harmonic transition-state theory on rev-vdW-DF2 predicts that the reaction RuCl2(CO)3* → RuCl(CO)3* + Cl* on Ru(0001) precovered with 3.9 Cl per nm² (1.02 nm² cell) (remark: this method missed its lab check on clean surfaces' barriers; the layer rearranges into a higher form than its reference, and a lower one may exist; may be too fast, as any rise to the separated fragments isn't counted) has a log10 of the forward rate coefficient in s⁻¹ at 200 °C of 10.5, a log10 of the forward rate coefficient in s⁻¹ at 300 °C of 10.8 and a log10 of the forward rate coefficient in s⁻¹ at 400 °C of 11.0.

harmonic transition-state theory on optB88-vdW//rev-vdW-DF2 gives the decomposition of surface-bound MoOCl₃ to surface-bound MoCl₃ and O on Mo(110) already carrying 10.7 O adatoms per nm² (A = 1.12 nm²) (remark: the same calculation in rev-vdW-DF2 missed its lab check on clean surfaces' barriers; the layer rearranges into a higher form than its reference, and a lower one may exist; an adsorbed state may be short-lived; it may split as it lands; a ligand has nearly left the adsorbed molecule; the layer has a lower arrangement that the search missed; the barrier may be far too high, as the path may not begin at the reactant's lowest pose; only an estimate, as no saddle converged; may be too fast, as any rise to the separated fragments isn't counted) a log10 of the forward rate coefficient in s⁻¹ at 200 °C of -4.5, a log10 of the forward rate coefficient in s⁻¹ at 300 °C of -1.5 and a log10 of the forward rate coefficient in s⁻¹ at 400 °C of 0.6.